AuCNS [R3m]; PBEsol; lowest optical phonon at the zone centre (negative if imaginary) -67.59 cm⁻¹; mean electronic relative permittivity 5.410; long-wavelength refractive index (mean over directions) 2.326
CaH2 (calcium hydride) [Fm-3m]; PET-OMAD-S (machine-learned potential) (remark: without LO-TO splitting); highest zone-center phonon frequency 956 cm-1
intermetallic Ga2Zn [C2/m]; HSE06; calculated band gap 0.0 eV
zirconium silver germanide (Zr2Ag3Ge) [Pmm2], lattice fixed to that of Zr2Zn3Ge; r2SCAN; mean distance to the nearest neighbour 2.580 Å; mean distance from the Ag site to its 3 nearest neighbours 2.461 Å
HfZrS3Te [Cm], -1.5% biaxial strain parallel to (100); r²SCAN+D3(BJ); density of states within about 0.2 eV of the Fermi level 0.082 states/eV per atom; energy relative to the unstrained cell 5.131 meV/atom; mean in-plane stress, positive in tension -2.151 GPa
NaGaSe2O8 [C2/m]; r2SCAN (remark: doubtful); hole mass (harmonic mean over directions) 1.993 m_e
In3Ga4As7 [R3m]; PET-OMat-S+D3(BJ) (machine-learned potential); bulk modulus 59 GPa
Sc2C (discandium carbide) [R-3m]; r2SCAN (remark: doubtful); resistivity from phonons at 300 K (in the basal plane) 35.64 μΩ cm; resistivity from phonons at 300 K (along c) 312.3 μΩ cm; electron-phonon coupling constant λ 0.169; electrons' mean free path at 300 K 6.761 nm
CsAg2Br3 [Immm]; MS1; volume 34 Å³/atom
B6PAs3Sb2 [P3m1]; PBEsol (remark: doubtful); mean electronic relative permittivity 10.24; mean lattice thermal conductivity at 300 K 226.7 W/(m K); lattice thermal conductivity across the c axis at 300 K 303.1 W/(m K); lattice thermal conductivity along the c axis at 300 K 73.82 W/(m K); mean lattice thermal conductivity at 300 K with a single isotope of each element 265.4 W/(m K); long-wavelength refractive index (mean over directions) 3.200
HfPtS4 [P-3m1], +1% biaxial strain in the (0001) plane; r²SCAN+D3(BJ); calculated band gap 1.0 eV
intermetallic Y2PtNi [P4/mmm]; r2SCAN; formation energy -0.8 eV/atom